First-principles data

formula, space group, case, functional, remark, result
Hf2STe3, C2/m, "sheet, 2 layers", rVV10, -, energy of cleavage 0.34 J/m^2
TaNb4Fe, C2/m, -, HSE12s, -, calculated band gap 0.00 eV
CuF3, -, "Br_F in a sheet, 1 in 24", HISS, doubtful, IP 11.09 eV
DyOF, R-3m, -, DFT-PBEsol, -, mean atomic volume 13.0 Å³ per atom